{"compound": "gas-phase reaction NbCl4I → NbCl4 + I", "method": "a collision-limit estimate on ωB97M(2)//PBE0-D3(BJ)", "remark": "not checked against measurements", "log10 of an upper bound on the high-pressure rate constant in s⁻¹ (200 °C)": 0.6, "log10 of an upper bound on the high-pressure rate constant in s⁻¹ (300 °C)": 3.4, "log10 of an upper bound on the high-pressure rate constant in s⁻¹ (400 °C)": 5.3}
{"compound": "gas-phase reaction [AlH2(OH)]2 → 2 AlH2(OH)", "method": "a collision-limit estimate on PBE0-D3(BJ)", "remark": "not checked against measurements", "log10 of an upper bound on the high-pressure rate constant in s⁻¹ (200 °C)": -6.4, "log10 of an upper bound on the high-pressure rate constant in s⁻¹ (300 °C)": -2.0, "log10 of an upper bound on the high-pressure rate constant in s⁻¹ (400 °C)": 1.0}
{"compound": "gas-phase reaction ScCp2(SiH3) → ScCp2 + SiH3", "method": "a collision-limit estimate on r2SCAN-D4//PBE0-D3(BJ)", "remark": "not checked against measurements", "log10 of an upper bound on the high-pressure rate constant in s⁻¹ (200 °C)": -7.4, "log10 of an upper bound on the high-pressure rate constant in s⁻¹ (300 °C)": -3.0, "log10 of an upper bound on the high-pressure rate constant in s⁻¹ (400 °C)": 0.0}
{"compound": "gas-phase reaction YCp3(PH3) → YCp3 + PH3", "method": "a collision-limit estimate on ωB97M-V//PBE0-D3(BJ)", "remark": "not checked against measurements; at the collision or kT/h limit", "log10 of an upper bound on the high-pressure rate constant in s⁻¹ (300 °C)": 13.1}